First-principles data

## HfTiSe₄ in P-1
rVV10 results
average DOS within approximately ±0.4 eV of the Fermi level: 0.301 states/eV per atom

## L12 CrPd₃ in Pm-3m, +1.6% biaxial strain in the (001) plane
PBEsol results
average DOS within approximately ±0.4 eV of the Fermi level: 1.163 states/eV per atom
highest spin moment of any atom: 3.052 Bohr magnetons
energy relative to the unstrained structure: 4.156 meV/atom
direction-averaged in-plane stress σ_ip (positive for tension): 2.884 GPa

## Hf₃Ta₂VN₆ in P3m1
TM results
remark: doubtful
average DOS within approximately ±0.4 eV of the Fermi level: 0.354 states/eV per atom

## W₃MoSi₈ in Cmmm, +3.6% biaxial strain in the (010) plane, other dimensions held
r2SCAN results
average DOS within approximately ±0.4 eV of the Fermi level: 0.122 states/eV per atom
energy relative to the unstrained structure: 55.04 meV/atom
direction-averaged in-plane stress σ_ip (positive for tension): 16.84 GPa